Calculated properties

At the DFT-PBE level, the (001) surface of o-zirconium ruthenium phosphide (film thickness 14.6 Å) (remark: doubtful: it includes the strain energy of another functional's geometry) shows a surface energy of 2.42 J/m².
At the DFT-PBEsol level, the (010) surface of Y$_{2}$AlSnSi$_{2}$ (C2/m) (film thickness 6.2 Å) shows a surface energy of 1.07 J/m².
At the rev-vdW-DF2 level, the (100) surface of zhangpeishanite (BaFCl) (film thickness 8.9 Å) (remark: doubtful: it includes the strain energy of another functional's geometry) shows a surface energy of 0.54 J/m².
At the rSCAN level, the (100) surface of HfTiO4 (I-4m2) (7.7 Å film) (remark: doubtful: it includes the strain energy of another functional's geometry) shows a surface energy of 0.89 J/m².
According to BLYP, the (11-20) surface of hcp zirconium (film thickness 4.8 Å) (remark: doubtful: it includes the strain energy of another functional's geometry) has a surface energy of 1.24 J/m². Experiment gives Zr (α (hcp), P63/mmc) a mean surface energy of 1.9 J/m².
At the PET-OMat-S (machine-learned potential) level, the (001) surface of TaGeSi (C2) (6.7 Å film) shows a surface energy of 1.70 J/m².
According to DFT-PBE, the (010) surface of PbSO3 (P21/m) (5.4 Å film) has a surface energy of 0.22 J/m².
According to PBE+D3(BJ), the (11-20) surface of wurtzite InN (P63mc) (7.1 Å film) (remark: doubtful: it includes the strain energy of another functional's geometry) has a surface energy of 1.56 J/m².
According to DFT-PBE, the (10-10) surface of TiMoN$_{2}$ (P-3m1) (film thickness 4.9 Å) has a surface energy of 1.84 J/m².
At the PET-MAD-S 1.6 (machine-learned potential) level, the (11-20) surface of In3AlP4 (P3m1) (10.2 Å film) shows a surface energy of 0.67 J/m².
According to MACE-MPA-0 (machine-learned potential), the (11-20) surface of ordered HgS$_{0.5}$Te$_{0.5}$ (P3m1) (film thickness 8.8 Å) has a surface energy of 0.04 J/m².
According to PET-OMat-S (machine-learned potential), the (110) surface of CsCl-type ruthenium monosilicide (Pm-3m) (film thickness 10.3 Å) has a surface energy of 1.54 J/m².
According to DFT (LDA), the (010) surface of orthorhombic indium(II) sulfide (film thickness 21.4 Å) (remark: doubtful: it includes the strain energy of another functional's geometry) has a surface energy of 0.88 J/m².
According to DFT-PBEsol, the (110) surface of ordered Sc$_{0.6}$In$_{0.4}$N (I4/mmm) (film thickness 4.5 Å) has a surface energy of 1.09 J/m².
According to DFT-r2SCAN, the (001) surface of rock-salt titanium(III) nitride (Fm-3m) (film thickness 10.5 Å) (remark: doubtful: it includes the strain energy of another functional's geometry) has a surface energy of 1.44 J/m².
According to DFT-r2SCAN, the (100) surface of Cu$_{3}$SbSe$_{4}$ (I-42m) (film thickness 14.1 Å) (remark: doubtful: the cell's symmetry or starting geometry may have kept it from a lower structure) has a surface energy of 0.80 J/m².
At the SevenNet-0 (machine-learned potential) level, the (010) surface of ordered W$_{0.5}$Mo$_{0.5}$Si$_{2}$ (Cmmm) (film thickness 7.9 Å) shows a surface energy of 1.23 J/m².
At the DFT-r2SCAN level, the (110) surface of chalcopyrite magnesium silicon nitride (film thickness 4.9 Å) (remark: doubtful: it includes the strain energy of another functional's geometry) shows a surface energy of 2.25 J/m².
According to DFT (LDA), the (11-20) surface of WC-type niobium(III) nitride (P-6m2) (film thickness 5.8 Å) has a surface energy of 3.35 J/m².
According to DFT-PBE, the (101) surface of IrCoSi$_{4}$ (P4/mmm) (film thickness 9.6 Å) (remark: doubtful: the cell's symmetry or starting geometry may have kept it from a lower structure) has a surface energy of 1.20 J/m².
According to PBE+D3(BJ), the (11-20) surface of ordered In$_{0.8}$Ga$_{0.2}$P (R3m) (film thickness 4.2 Å) (remark: doubtful: it includes the strain energy of another functional's geometry) has a surface energy of 0.67 J/m².
At the PET-OMat-S (machine-learned potential) level, the (11-20) surface of ordered In$_{0.4}$Al$_{0.6}$Sb (R3m) (film thickness 8.9 Å) shows a surface energy of 0.43 J/m².
According to PBE+D3, the (010) surface of AlB$_{3}$N$_{2}$P$_{2}$ (Cm) (film thickness 7.6 Å) (remark: doubtful: it includes the strain energy of another functional's geometry) has a surface energy of 0.90 J/m².
At the DFT-PBE level, the (111) surface of antifluorite Mg2Sn (Fm-3m) (15.7 Å film) shows a surface energy of 0.44 J/m².